Computed values

a-HfO2 on monolayer WSe2, Se atom (bonded to 3 W at 2.52 to 2.53 Å; 3.0 Å from the defect's centre; 1.5 Å into the monolayer WSe2 from the interface) at an O dangling bond (backed by one Hf) (charge -1; 1.0 Å into the amorphous HfO2 from the interface) in a stack by HSE06 ΔSCF on HSE06+D3(BJ) geometries (remark: atoms' shifts narrowly missed their lab check; one small model of the interface) → ΔBE Se 3d vs. the mean reference line in pristine monolayer WSe2 -0.32 eV